With DFT (r2SCAN), we obtain for Ba$_3$B$_2$ (I4/mmm) a ΔE$_f$ of 0.01 eV/atom.